First-principles data

HSE06 run on gallium arsenide (GaAs), As_{Ga}-Be_{Ga} pair, charge 0, spin 1/2, about Cs symmetry, nucleus: Ga with 4 As at 2.45 to 2.46 Å, 10.14 Å from the atom with the most spin (remark: the isotropic part lacks core polarization) finished: ⁶⁹Ga principal hyperfine coupling constant (smallest in magnitude) = 58.7 MHz, gallium-69 hyperfine parameter along the principal axis of second-strongest coupling = 59.0 MHz, ⁶⁹Ga principal hyperfine coupling constant (largest in magnitude) = 64.6 MHz
r2SCAN ΔSCF on r2SCAN+rVV10 geometries run on bare, unpassivated (0001) surface of the α polymorph of Al₂O₃, C atom (bonded to 3 H and N) of intact adsorbed HNEtMe, surface concentration Γ = 0.73 nm⁻² finished: C 1s core-level binding energy (CLBE, from the surface's pre-adsorption vacuum level, aligned to one measured peak) = 291.52 eV
rev-vdW-DF2 run on Si₃H₈* → SiH₃SiH₂SiH₂* + H* over Si-terminated CoSi₂(111) in the presence of 1.8 PF₃ per nm², cell cross-section 1.12 nm^2 (remark: this method missed its lab check on clean surfaces' barriers; the clean surface's value is doubtful; it binds differently on the clean surface) finished: TS energy shift, covered minus clean surface, gas-referenced = 0.12 eV
detailed balance with unit sticking on rev-vdW-DF2 run on Al(C2H5)Cl2 adsorbed on Al-terminated Ni2Al3(10-11) (remark: this method missed its lab check on binding energies) finished: log10 of the desorption rate constant in s⁻¹ at 200 °C = -7.4, log10 of the desorption rate constant in s⁻¹ at 300 °C = -3.1, log10 of the desorption rate constant in s⁻¹ at 400 °C = -0.1
rev-vdW-DF2 run on bare Ti(0001), ordered monolayer of the amine C8H19N (R-NH2 → RNH2*, R = octyl), 3.85 molecules per nm², 2 per cell (remark: this kind of calculation missed its lab check; r2SCAN+rVV10's magnetism here may be an artefact; such tilts were far too large; without spin, though the layer may be magnetic) finished: average angle between the molecular tails and the surface normal = 50 °
r2SCAN ΔSCF on r2SCAN+rVV10 geometries run on bare GaN(101̄0) surface, surface Ga atom (bonded to 3 N, and to Cl of the adsorbate; 0.2 Å below the adsorbate-free surface's top heavy atom; one of 2 alike) beside reacted SiHCl3 (split into Cl2HSi (on Ga and N) and Cl (on Ga)), surface concentration Γ = 1.01 nm⁻² (remark: its lab check passed, but had no case like this; other products may be lower) finished: Ga 2p3/2 core-level shift with respect to the substrate line = 0.46 eV, ΔBE_initial(Ga 2p3/2) vs. substrate peak = 0.37 eV, Ga 2p3/2 core-level shift from the substrate line (final-state part only) = 0.09 eV
collision theory for hard spheres 5 Å across run on vapor-phase conversion of GaF₃ and Ga(CH₃)₃ into Ga(CH₃)F₂ and Ga(CH₃)₂F by exchange of ligands (remark: not checked against measurements; no saddle was found, and the real rate may be far lower; the pair may be trapped as a complex) finished: upper-bound log₁₀[k∞(100 °C)/(cm³ molec⁻¹ s⁻¹)] = -9.5, upper-bound log₁₀[k∞(200 °C)/(cm³ molec⁻¹ s⁻¹)] = -9.5, upper-bound log₁₀[k∞(300 °C)/(cm³ molec⁻¹ s⁻¹)] = -9.5, upper-bound log₁₀[k∞(400 °C)/(cm³ molec⁻¹ s⁻¹)] = -9.4
r²SCAN run on an extra Zr atom in amorphous NbN, relaxed from the largest voids, mean over sites (remark: this method missed its lab check; a learned potential made the glass; other atoms move most in some hops; single hops understate the barrier to diffusion) finished: Em of the easiest single hop = 1.97 eV
optB88-vdW//rev-vdW-DF2 run on reaction HfCpCl* → HfCl* + (Cp)* on Si-terminated HfSi(210) (axes b < c < a) (remark: the same calculation in rev-vdW-DF2 missed its lab check; a much lower path may exist) finished: forward activation barrier from the adsorbed reactant = 1.98 eV
PBEsol on r2SCAN+rVV10 geometries run on shorted metal-ferroelectric-metal structure of Pca2_1 Hf₀.₅Zr₀.₅O₂(001) with O-terminated IrO₂(100) as top and bottom electrodes, 8 cation planes thick, ordered alloy, rutile IrO2 strained to fit the film, abrupt single-domain model, polarization counted from cubic fluorite, with 1 O added for each outermost cation at its top interface, at the bottom electrode (remark: the same calculation in r2SCAN+rVV10 missed its lab check; carriers spilled into the film in r2SCAN+rVV10, so barriers and fields reflect a pinned band edge, not the interface; includes any change in the interface's bonding) finished: ferroelectric modulation of the electron barrier height (polarisation away from minus towards the electrode) = 1.73 eV
rev-vdW-DF2//r2SCAN+rVV10 run on bare GaP(110), neutral As atom on P's site, periodic surface cell, 1.25 nm² (remark: r2SCAN+rVV10 missed its lab check) finished: segregation energy from the sixth atomic layer to the top atomic layer, negative if favourable = -0.31 eV, segregation energy from the sixth atomic layer to the second atomic layer, negative if favourable = -0.03 eV, ΔE_seg(L6→L3), negative for favourable segregation = -0.04 eV, E_seg, 6th → 4th layer (negative if favorable) = 0.00 eV
DD-RSH-CAM run on luzonite Ga₃AlAs₄ (P4̄3m, no. 215), Naᵢ defect, ordered alloy (remark: a lower state may be missing; this method missed its lab check) finished: q_max (stable charge states) = 1 e, lowest stable net charge = 0.00 e
r2SCAN+rVV10 run on pristine Al(111) slab, band of the antisymmetric Al-N stretch of N bonded to two Al and two C (mixed with the skeletal bend at N bonded to two Al and two C; one mode per cell) at the reacting site before the step SiMe3* → SiMe2* + Me* (earlier: SiMe3(NMe2) dissociates at its bond to NMe2), supercell cross-section 1.1 nm² (remark: such values missed their lab check in r2SCAN+rVV10) finished: band position (harmonic approximation) = 427 cm⁻¹, vibrational wavenumber in the harmonic approximation with hydrogen exchanged for deuterium = 396 cm⁻¹
PBEsol run on AlN(101̄0) with 1 ML NH₂ atop surface Al and 1 ML H atop surface N (one per site), band of the antisymmetric Al-N stretch of NH bonded to three Al (one mode per cell) at the reacting site after the step N-H* + Hf(NEtMe)4 → N-Hf(NEtMe)3* + HNEtMe, supercell cross-section 0.9 nm² (remark: the product may have lower forms) finished: mean bond distance of the stretching bonds = 1.890 Å
rev-vdW-DF2 run on the reaction AlH(CH3)* → AlH* + CH3* on Al/Ru-terminated RuAl(110) finished: stretched Al-C bond length in the TS geometry (bond breaking) = 2.28 Å, imaginary frequency of the transition state (magnitude, rigid slab) = 225 cm⁻¹, net Bader charge of the adsorbate at the transition state = 0.23 e, E_ZPE(TS) − E_ZPE(IS) = -0.07 eV
r2SCAN+rVV10 with HSE06 band edges run on rock-salt lead sulfide, Mg_{Pb} defect, chemical potentials referenced to the elemental phases (remark: not checked against measurements) finished: defect formation energy at mid-gap = -1.53 eV, thermodynamically stable charge state at EF = E_VBM + Eg/2 = 0.00 e
transition-state theory on r2SCAN+rVV10 run on bare GaSb(110), reaction H2Se(g) → SeH* + H* (dissociative adsorption; SeH goes to the Ga atom and H to the Sb atom) at two bonded surface atoms (bare Ga and bare Sb), periodic surface cell, 1.58 nm² (remark: this method missed its lab check on barriers) finished: log10 of the rate in s⁻¹ per unoccupied site for gas-phase reactant at 1 Torr crossing the barrier at 400 °C = 2.0, log10 of the rate in s⁻¹ per unoccupied site for gas-phase reactant at 1 Torr crossing the barrier at 550 °C = 2.1, log10 of the rate in s⁻¹ per unoccupied site for gas-phase reactant at 1 Torr crossing the barrier at 700 °C = 2.2, log10 k (s⁻¹) for barrier crossing from the adsorbed state, 400 °C = 7.0, log10 k (s⁻¹) for barrier crossing from the adsorbed state, 550 °C = 8.1, log10 k (s⁻¹) for barrier crossing from the adsorbed state, 700 °C = 8.8
DD-r2SCAN run on magnesium oxide (MgO), Ti_{Mg} defect, overall spin moment 1 μB when the defect charge is +1, 2 μB when it is 0 finished: ΔQ (+1/0) = 1.17 amu^½ Å, max. atomic displacement, +1/0 = 0.13 Å
HISS + transition-state theory with r2SCAN prefactors run on interstitial H in amorphous In-Sn oxide (In:Sn = 9:1), mean over samples (remark: a learned potential made the glass; the activation energy is too high, to judge by measurements on In-Ga-Zn oxides) finished: diffusion activation energy of the defect (charge state +1, 100–400 °C) = 1.26 eV
binary-encounter-Bethe (BEB) theory on Hartree-Fock orbitals with an ωB97M-V threshold run on gaseous MoO2(Me-amd), name: (N,N'-dimethylacetamidinato)dioxomolybdenum (remark: not checked against measurements) finished: rate coefficient for ionization by electron impact (Maxwell–Boltzmann distribution, k_BT_e = 2 eV) = 3.8e-16 m³/s, rate coefficient for ionization by electron impact (Maxwell–Boltzmann distribution, k_BT_e = 3 eV) = 2.9e-15 m³/s, rate coefficient for ionization by electron impact (Maxwell–Boltzmann distribution, k_BT_e = 5 eV) = 2e-14 m³/s
binary-encounter-Bethe (BEB) theory on G0W0 levels//ωB97X-D3(BJ) run on gaseous InH2Me, name: dihydrido(methyl)indium (remark: not checked against measurements) finished: electron kinetic energy at the ionisation cross-section peak (E_peak) = 71 eV
DD-RSH-CAM run on zircon-type hafnium silicate, W_{Hf} defect finished: shortest W–O separation, defect charge -1 = 2.10 Å, off-center displacement of W (charge state -1) = 0.35 Å, shortest W–O separation, defect charge -4 = 2.11 Å, off-center displacement of W (charge state -4) = 0.68 Å
r2SCAN-D4/SMD//B3LYP-D4 run on the aqueous cleavage of the Si-Ge bond of Si(OH)F2-GeH3 (a cluster model of SiGe) by HF2⁻, 3 further explicit waters, etchant at 1 mol/L, associative path (remark: this method missed its lab check; the change with temperature is unreliable; ωB97M-V's barriers for Ge and SiGe are far above those from measured etch rates) finished: log10 of the Eyring rate constant per bond (s⁻¹) at 80 °C and 1 M etchant = 7.1
HSE06 run on gallium vacancy near the heterointerface of pseudomorphic In₀.₅Ga₀.₅As grown on InP(001), d = 2.3 Å from interface 1 into In₀.₅Ga₀.₅As, NN: 4 As (remark: one site in one model; one charge is only metastable; this method missed its lab check) finished: vertical transition level relative to the valence band maximum of In₀.₅Ga₀.₅As, q = -2 → -3 = 0.70 eV, lattice relaxation energy following the vertical -2 → -3 transition = 0.14 eV, vertical transition level relative to the valence band maximum of In₀.₅Ga₀.₅As, q = -3 → -2 = 0.45 eV, lattice relaxation energy following the vertical -3 → -2 transition = 0.11 eV, ΔQ (-2/-3) = 2.5 amu^½ Å
LAK with a full core hole on r2SCAN geometries run on amorphous In-Ga-Zn-O (In:Ga:Zn = 1:4:1), O atom (of a hydroxyl; neighbours Ga at 1.87 Å (which has 4 O), In at 2.24 Å (6 O), Zn at 2.49 Å (4 O); H at 0.973 Å; 0.97 Å from the defect) at interstitial H (charge +1; as a hydroxyl; nearest metals Ga at 2.3 Å, Ga at 2.6 Å, In at 2.7 Å, Zn at 3.0 Å and Ga at 3.2 Å), broadened by 1 eV, energy scale aligned to the experimental peak of ZnO (remark: such values missed their lab check; a learned potential made the glass) finished: O K-edge onset energy (σ = 0.25 Mb) = 534.21 eV, E_centroid (O K-edge XAS, 528–548 eV) = 539.43 eV, O K-edge XANES peak energy (peak 1 of 2) = 535.9 eV, O K-edge XAS peak position (peak 2 of 2) = 538.4 eV
HSE06 run on zinc-blende GaP (F-43m), Rh on Ga's site, net spin 2 μB at charge 0 and 3 μB at charge -1, in a metastable form at charge 0 (remark: such energies were too low in their lab check) finished: vertical emission energy for recombination of a conduction band electron with the defect in charge state 0 = 1.14 eV, Franck-Condon photoionization energy for electron release from charge -1 = 1.51 eV, vertical luminescence energy for valence-band hole capture, initial defect charge -1 = 0.75 eV, E_abs for hole photoemission to the valence band from q = 0 (vertical) = 1.11 eV
LC-ωPBE-D3(BJ)/SMD//B3LYP-D4 run on Si–N bond-breaking reaction between H₂PO₄⁻ and a cluster mimicking silicon nitride (Si(NH₂)(OH)₂-NHSiH₃) under aqueous conditions, extra explicit waters: 3, etchant: 1 M, mechanism: associative (remark: this method missed its lab check) finished: complexation free energy at 25 °C (reactant complex minus separated reactants) = -1.0 kJ/mol, ΔG‡(TS1) vs. separated reactants (Si–O formation, 25 °C) = 20.0 kJ/mol, Gibbs energy change from the separated reactants to the first intermediate (adduct) at 25 °C = -34.3 kJ/mol, ΔG‡(TS2, H transfer) measured from the separated reactants at 25 °C = -2.3 kJ/mol, Gibbs energy ΔG of the 2nd intermediate (addition complex) relative to the infinitely separated reactants at 25 °C = -10.6 kJ/mol, ΔG(TS3, Si–N cleavage) vs. separated reactants at 25 °C = 7.0 kJ/mol
rev-vdW-DF2 run on a single Ti adatom on bare NiSi(010), in the setting Pnma, whose b is the shortest axis (remark: the same calculation in r2SCAN+rVV10 missed its lab check on metal adatoms; the adatom is metastable, as it's lower once it enters or rearranges the surface; probably depends on the cell's size; the thin slab distorts; the surface is metastable, as it has a lower form) finished: adsorption energy referenced to the isolated gas-phase atom (negative if bound) = -5.880 eV
r2SCAN+rVV10 run on free-standing rutile (P42/mnm) SnO₂(110) slab with 4 cation layers, 2×1 cell (43 Å²), 1 O on each side, each exchanged for 2 F (remark: not checked against measurements) finished: mean F–cation distance for F atoms bonded to 1 cation at the surface = 1.91 Å, avg. Bader charge of surface F (1-fold cation-coordinated) = -0.71 e, mean bond distance from surface F to its 2 nearest-neighbor cations = 2.10 Å, average q_Bader of surface F bound to 2 cations = -0.74 e, mean bond distance from surface O to its 2 nearest-neighbor cations = 1.97 Å, average q_Bader of surface O bound to 2 cations = -1.17 e
HSE06-D3(BJ)//r2SCAN+rVV10 run on bulk HfF4 (C2/c), etch reaction HfF4(s) + 3 H2O(g) → HfF(OH)3(g) + 3 HF(g) (remark: only r2SCAN+rVV10 has a lab check's verdict) finished: energy of the overall reaction per atom removed = 3.89 eV
ωB97X-D3(BJ) run on vapor-phase conversion of SiH(CH₃)₃ and SiH₄ into SiH₂(CH₃)₂ and SiH₃CH₃ by exchange of ligands finished: activation entropy at 298 K and 1 bar relative to the separated reactants on the singlet surface = -146.9 J/(mol K), ZPE contribution to ΔH‡ relative to the separated reactants on the singlet surface = 11.1 kJ/mol
r²SCAN run on O_i near the SiO₂/4H-SiC interface on the polar c-plane faces, 0.4 Å into the amorphous SiO2 from interface 2, the C face, (000-1), of 4H-SiC against SiO2, bonded to 1 C + 1 Si at charge +1, bonded to 3 Si at charge -2 (remark: one site in one model; shallow levels aren't counted) finished: most stable charge state from the VBM to the CBM of 4H-SiC = 0.00 e